DFT results

| crystal | space group | case | functional | result |
|---|---|---|---|---|
| monoclinic NaTcO3 (1 0 0) | P2_1/m | - | DFT-r2SCAN | surface energy γ 0.57 J/m^2 |
| triclinic LiGdHg16Be2Se20 | P1 | - | r2SCAN+rVV10 | density 7.52 g cm⁻³; E_compound − E_competing phases 64 meV/atom; atomization energy per atom 2.40 eV per atom |
| Al2SbTe | P-3m1 | - | r2SCAN+rVV10 | volume 30.5 Å^3/atom |
| hexagonal RbNaSm2O4 | P6_3/mmc | - | DFT-r2SCAN | density 5.99 g cm⁻³; E_compound − E_competing phases 18 meV/atom |
| TiNiSi-type MnNiSi | - | - | DFT-r2SCAN | volume 12.0 Å^3/atom |
| trigonal Cd(OH)Cl | P-3m1 | - | DFT-HSE06 | calculated smallest direct gap 3.46 eV; calculated Eg (with SOC) 3.43 eV |
| trigonal W(N3)6 | P-3 | C at the N position (CN) | the study of a defect (r2SCAN+rVV10, along one configuration coordinate) | total Huang-Rhys (HR) factor of the defect centre 10.6; room-temperature spectral width of the acceptor emission 0.45 eV |
| monoclinic RbVN2 | C2/c | - | r2SCAN+rVV10 | G 15 GPa; Young's modulus E 41 GPa |
| tetragonal LiBiMgO4 | P4_122 | - | DFT-HSE06 | calculated smallest direct gap 2.86 eV |
| monoclinic Li2HgSiO4 | Pc | - | DFT-HSE06 | calculated smallest direct gap 3.24 eV |
| orthorhombic GeMoO4 (1 1 0) | Cmmm | - | r2SCAN+U | surface energy γ 1.34 J/m^2 |
| hexagonal Laves phase Mn2Co3Ge | P63/mmc | (20-23) surface | DFT-r2SCAN | surface energy γ 1.99 J/m^2 |